First-principles data

Compound	Symmetry	System	Functional	Remark	Result
Cs3IrF6	C2/m	neutral Cs-site vacancy (9-fold site), periodic cell with 30 atoms	r2SCAN+D3(BJ)-ATM	-	total magnetic moment per cell 1 Bohr magnetons
Pb2HgS2I2	C2/m	(010) surface, 6.6 Å slab	HISS	-	calculated E_g^dir 2.985 eV
LaYNi2Ge4	Amm2	(110) surface, 7.4 Å film	r²SCAN	-	surface energy γ 1.3 J/m^2
Hg3S2Se	P3m1	-	rMS-RPBEl	doubtful: it includes the strain energy of another functional's geometry	E_form -0.1 eV/atom
manganese diboride	P6/mmm	W substituting for Mn, 1 out of 8	LDA	not the ground state	density of states N(E) averaged over approximately E_F ± 0.4 eV 0.456 states/eV per atom; spin polarization near E_F -4.08 %; total magnetic moment per cell 11.57 Bohr magnetons; largest single-site spin moment (m_max) 1.663 Bohr magnetons
CdZn4O5	I4/mmm	-	HSE06	-	mean atomic volume 11 Å³/atom
Cs2MoOBr5	I4mm	(100) surface, 15.0 Å slab	r²SCAN	-	largest single-site spin moment (m_max) 0.475 Bohr magnetons
Pt5Cu2Ga	Pbam	Pd substituting for Cu, 1 out of 8	HSE06	-	ΔE_sub 0.3 eV
CrCo5Ga4	P4/mmm	-	PBEsol	without LO-TO splitting	ω_max(Γ) 307 cm⁻¹
Pd4Te5S3	P3m1	neutral Te-site vacancy (site 2 of 5), 36-atom supercell, referenced to the pure elements	SCAN+rVV10	doubtful: it includes the strain energy of another functional's geometry	formation energy E_f 1.0 eV
Y3SeS2	P-3m1	-	r²SCAN	-	a 3.961 Å; lattice parameter c 9.719 Å
Rh5NiAl4	P4/mmm	(110) surface, 4.2 Å slab	r²SCAN	-	average nearest-neighbor distance 2.507 Å; slab thickness between the outermost nuclei 2.205 Å; shortest interatomic distance 2.485 Å
WCr2PtN	P4/mmm	neutral interstitial C atom, periodic cell with 40 atoms	r²SCAN	-	density of states N(E) averaged over approximately E_F ± 0.4 eV 0.716 states/eV per atom; total magnetic moment per cell 0.008 Bohr magnetons; largest single-site spin moment (m_max) 2.237 Bohr magnetons
Fe3Ni5	Cmmm	-	PET-OMat-S (machine-learned potential)	-	E_form -0.1 eV/atom
RuIrCo3	Imm2	(010) surface, 3.5 Å slab	PBEsol	-	surface energy γ 3.0 J/m^2
HfNb2VN4	P3m1	neutral N self-interstitial, periodic cell with 32 atoms	HISS	-	density of states N(E) averaged over approximately E_F ± 0.4 eV 0.235 states/eV per atom